Within HSE06 hybrid DFT, Ge₂La₂NSc₂ [I4/mmm, tetragonal] is found to have a calculated E_gap of 0.00 eV.
Within r2SCAN meta-GGA, a neutral Al vacancy (site 1 of 2) in InAl3P2As2 [Amm2] (32-atom cell) is found to have an average outward breathing displacement of the defect's nearest neighbours of -0.507 angstrom and a displacement d_max of the most displaced host atom of 1.996 angstrom.
Ge substituting for Al in AlBiO₆Ru₂ [R3, rhombohedral] (1 in 4) was studied in HSE06 hybrid DFT, where its total spin magnetic moment of the cell equals 7 Bohr magnetons and its maximum local spin moment equals 1.262 Bohr magnetons.
A neutral Al vacancy (site 2 of 2) in Al₂CaMg₂N₄ [Cm, monoclinic] (27-atom cell) was studied in mTASK, where its calculated largest energy gap near the Fermi level equals 2.603 eV and its calculated ε(lowest unoccupied) − ε(highest occupied) equals 0.523 eV.
RuTlF6 [R-3m] was studied in HSE06 hybrid DFT (remark: doubtful), where its harmonic average of the effective mass of holes over crystal directions equals 1.993 m0.
Within HSE06 hybrid DFT, F substituting for O (site 3 of 4) in BaGa₄O₇ [C2/c, monoclinic] (1 in 14) (remark: doubtful: it includes the strain energy of another functional's geometry) is found to have an energy of substitution of 1.24 eV.
Within DFT-LDA, I substituting for Se (site 3 of 5) in Ge8SSe7 [Pm] (1 in 14) is found to have a calculated largest energy gap near the Fermi level of 0.738 eV and a calculated ε(lowest unoccupied) − ε(highest occupied) of 0.000 eV.
Within r2SCAN meta-GGA, Ba₂CaF₁₈Ti₃ [Immm, orthorhombic] is found to have a D_calc of 2.698 g/cm^3, an average distance from each atom to its closest neighbor of 1.945 angstrom, a lattice parameter a of 6.092 angstrom, a lattice parameter b of 8.683 angstrom, a unit-cell edge length c of 18.63 angstrom and a mean Ba–neighbor distance (6 nearest neighbors) of 2.561 angstrom.
MoFe4 [P-1] was studied in DFT (PBEsol), where its atomic volume equals 11.8 Å^3/atom.
Within HSE06 hybrid DFT, Y substituting for Ba in Ba₂LaO₆Ta [R3̄, rhombohedral] (1 in 8) is found to have a calculated largest energy gap near the Fermi level of 5.063 eV and a calculated ε(lowest unoccupied) − ε(highest occupied) of 0.000 eV.
Within DFT-LDA, a neutral Sc vacancy in GaRuSc [P6̄2m, hexagonal] (27-atom cell, from the pure elements) (remark: doubtful: it includes the strain energy of another functional's geometry) is found to have a defect formation enthalpy ΔHf of 3.82 eV.
ordered K₀.₅Rb₁.₅CuAuCl₂Br₄ [P4̄m2, tetragonal] was studied in r2SCAN meta-GGA, where its atomic volume equals 29.9 Å^3/atom.
Within r²SCAN+rVV10, F substituting for Cl in ordered ZrBr₁.₅Cl₁.₅ [P6̄2m, hexagonal] (1 in 9) is found to have a calculated largest energy gap near the Fermi level of 1.784 eV and a calculated ε(lowest unoccupied) − ε(highest occupied) of 0.391 eV.
ordered Mg₁.₅Cd₀.₅TaPd₉ [I4mm, tetragonal] was studied in MACE-MPA-0 (machine-learned potential), where its polycrystalline shear modulus in the Voigt-Reuss-Hill approximation equals 58.97 GPa, its E_VRH equals 155.3 GPa, its max. Γ phonon freq. (computed cell) equals 242.6 cm-1, its Mg₂TaPd₉–Cd₂TaPd₉ mixing energy (P4/mmm endmembers as reference) equals 0.688 meV per atom, its VRH Poisson's ratio equals 0.317 and its longitudinal acoustic velocity (polycrystalline average) equals 4.529 km s⁻¹.
Cu₄Pt₃ [R3m, rhombohedral] was studied in HISS, where its calculated E_gap equals 0.00 eV.
Within DFT-LDA, a film, in (111) orientation, of Hf₃Si (about 7 Å thick, with Nb for the outermost Hf) is found to have a work function of 4.81 eV.